Computed values

- Ta2W2C3N (Fmm2), biaxial ε∥ = -1.5%, (001) plane: PBE volume 10.7 Å³ per atom